| crystal | symmetry | system | functional | remark | E$_{form}$ [eV] |
|---|---|---|---|---|---|
| CdZn$_3$STe$_3$ | Pm | neutral vacancy on the tellurium sublattice (site 2 of 3), 32-atom cell, from the pure elements | r2SCAN+D3(BJ) | - | 3.51 |
| Pd7Au6Sn3 | P4/mmm | neutral Sn-on-Au antisite (site 3 of 3), 32-atom cell, from the pure elements | DFT-HSE06 | doubtful: it includes the strain energy of another functional's geometry | -0.02 |
| GeSi5C5Sn | P2 | neutral Si vacancy (site 2 of 3), 24-atom cell, from the pure elements | SCAN | doubtful: it includes the strain energy of another functional's geometry | 2.27 |
| RbLuO$_2$ | P6$_3$/mmc | neutral vacancy on the oxygen sublattice, 32-atom cell, from the pure elements | DFT-r2SCAN | - | 7.07 |
| Ga2Al3N5 | R3m | neutral N vacancy (site 5 of 5), 40-atom cell, from the pure elements | r2SCAN+D3(BJ)-ATM | doubtful: it includes the strain energy of another functional's geometry | 5.90 |
| Mg$_4$PdAg$_2$Sn | R$\bar{3}$m | neutral tin-on-magnesium antisite defect (14-fold site), 32-atom cell, from the pure elements | DFT-r2SCAN | - | 0.70 |
| Hf$_4$NiGe | I422 | neutral hafnium-on-nickel antisite defect, 24-atom cell, from the pure elements | DFT-HSE06 | doubtful: it includes the strain energy of another functional's geometry | 2.24 |
| NiTa2S6 | - | neutral S vacancy (next to 1 Ni) in a sheet, 27-atom cell, from the pure elements | SOGGA | doubtful: it includes the strain energy of another functional's geometry | 2.55 |
| Hg$_2$Zn$_2$Se$_3$Te | P$\bar{4}$m2 | neutral hydrogen interstitial, 32-atom cell, from the pure elements | DFT-HSE06 | doubtful: it includes the strain energy of another functional's geometry | 1.79 |
| Hf$_2$PtS$_3$Se$_3$ | - | neutral vacancy on the sulfur sublattice (site 2 of 3) in a sheet, 27-atom cell, from the pure elements | DFT-PBEsol | - | 1.73 |
| Al$_5$Ge | Cmmm | neutral germanium-on-aluminum antisite defect (site 1 of 3), 36-atom cell, Al-rich | DFT-HSE06 | doubtful: it includes the strain energy of another functional's geometry | -0.05 |
| HfZr2TiS8 | - | neutral S vacancy (site 8 of 8) in a sheet, 36-atom cell, from the pure elements | vdW-DF2 | doubtful: it includes the strain energy of another functional's geometry | 2.69 |
| Ca$_2$AgZn$_2$P$_3$ | P6$_3$/mmc | neutral vacancy on the silver sublattice, 48-atom cell, from the pure elements | r2SCAN+rVV10 | doubtful: it includes the strain energy of another functional's geometry | 0.06 |
| ZrNbNiP | P21/m | neutral Ni-on-Zr antisite, 32-atom cell, from the pure elements | DFT-HSE06 | doubtful: it includes the strain energy of another functional's geometry | 2.83 |
| SnSi$_7$C$_2$Ge$_6$ | Imm2 | neutral vacancy on the silicon sublattice (next to 2 C and 2 Ge), 32-atom cell, from the pure elements | DFT-HSE06 | doubtful: it includes the strain energy of another functional's geometry | 0.49 |
| SrRuCoO$_6$ | P312 | neutral ruthenium self-interstitial, 27-atom cell, from the pure elements | DFT-PBEsol | - | -0.99 |
| K$_2$NbCl$_6$ | P$\bar{3}$m1 | neutral niobium self-interstitial, 27-atom cell, from the pure elements | DFT-r2SCAN | doubtful: it includes the strain energy of another functional's geometry | 0.29 |
| Ra$_2$ZrO$_4$ | I4/mmm | neutral vacancy on the zirconium sublattice, 35-atom cell, from the pure elements | DFT-r2SCAN | - | 16.28 |
| Zr4AsN2S | P-6m2 | neutral Zr vacancy (site 1 of 2), 32-atom cell, from the pure elements | BEEF-vdW | doubtful: it includes the strain energy of another functional's geometry | 1.73 |
| TiTaIr$_2$ | P4/mmm | neutral vacancy on the titanium sublattice, 32-atom cell, from the pure elements | r2SCAN-L | doubtful: it includes the strain energy of another functional's geometry | 1.99 |
| BeZn$_2$Se$_2$Te | P3m1 | neutral zinc-on-tellurium antisite defect, 24-atom cell, from the pure elements | TM | doubtful: it includes the strain energy of another functional's geometry | 4.50 |
| Ti$_3$Ge | Pm$\bar{3}$n | neutral vacancy on the germanium sublattice, 32-atom cell, Ge-rich | PET-OMAD-S (machine-learned potential) | - | 4.23 |
| Ti$_3$HfCN$_3$ | Amm2 | neutral vacancy on the carbon sublattice, 32-atom cell, from the pure elements | PET-MAD-S 1.6 (machine-learned potential) | - | 1.59 |
| SnGe$_4$Si | Pm | neutral silicon-on-germanium antisite defect (site 2 of 8), 24-atom cell, from the pure elements | PET-OMat-S (machine-learned potential) | - | 0.08 |
| RbHS | R3m | neutral vacancy on the rubidium sublattice, 36-atom cell, from the pure elements | DFT-PBEsol | - | 3.57 |
| MnSb$_4$Se$_7$ | C2/m | neutral oxygen interstitial, 36-atom cell, from the pure elements | DFT-HSE06 | not the ground state; doubtful: it includes the strain energy of another functional's geometry | 0.02 |
| BaIrGa$_2$ | P6$_3$/mmc | neutral hydrogen interstitial, 32-atom cell, from the pure elements | DFT-PBEsol | - | -0.62 |
| Li$_3$BaTa$_4$O$_{12}$ | Im$\bar{3}$ | neutral vacancy on the oxygen sublattice, 40-atom cell, from the pure elements | TM | doubtful: it includes the strain energy of another functional's geometry | 6.62 |
| MoCo$_6$Al | P$\bar{6}$m2 | neutral vacancy on the cobalt sublattice (site 2 of 2), 24-atom cell, from the pure elements | DFT-PBEsol | - | 1.94 |
| NaH$_3$O$_2$ | Pbca | neutral vacancy on the sodium sublattice, 48-atom cell, from the pure elements | rVV10 | - | 4.66 |
| Al$_3$B$_2$N$_5$ | R3m | neutral vacancy on the aluminum sublattice (site 2 of 3), 40-atom cell, from the pure elements | WC | doubtful: it includes the strain energy of another functional's geometry | 7.99 |
| ThS$_2$ | Fm$\bar{3}$m | neutral vacancy on the thorium sublattice, 48-atom cell, S-rich | MACE-MPA-0+D3(BJ) (machine-learned potential) | - | 3.27 |